Computed values

1. Sc2ZnSiO6 (space group I4/m): r2SCAN+D3(BJ) (remark: without LO-TO splitting) ω_max(Γ) 920 cm⁻¹
2. Bi2Sr3O8 (space group R-3m): WC (remark: without LO-TO splitting) ω_max(Γ) 700 cm⁻¹
3. SnSi4C7 (space group P-6): GFN1-xTB (tight binding) (remark: without LO-TO splitting) ω_max(Γ) 1122 cm⁻¹
4. MoZrCuO6 (space group P42nm): SevenNet-0+D3(BJ) (machine-learned potential) (remark: without LO-TO splitting) ω_max(Γ) 762 cm⁻¹
5. titanium orthosilicate (space group Cmmm): LDA (remark: without LO-TO splitting) ω_max(Γ) 872 cm⁻¹
6. NaTl-type lithium aluminide, -1.5% equibiaxial strain in (001): revPBE (remark: without LO-TO splitting) ω_max(Γ) 389 cm⁻¹
7. AlIn2As2Sb (space group Imm2), uniaxially strained by -2% along [001]: CHGNet 0.3.0 (machine-learned potential) (remark: without LO-TO splitting) ω_max(Γ) 259 cm⁻¹
8. TiNbPb2O6 (space group P4/mmm): PBE (remark: without LO-TO splitting) ω_max(Γ) 588 cm⁻¹
9. Bi2Au3 (space group P-3m1): PBEsol (remark: without LO-TO splitting) ω_max(Γ) 141 cm⁻¹
10. NiSb2 (space group Pnnm): r2SCAN (remark: without LO-TO splitting) ω_max(Γ) 240 cm⁻¹
11. AlGaSb2 (space group P3m1), uniaxially strained by +1% along [1-100]: LDA (remark: without LO-TO splitting) ω_max(Γ) 320 cm⁻¹
12. PbBi2Te4 (space group I-4m2): PBE (remark: without LO-TO splitting) ω_max(Γ) 101 cm⁻¹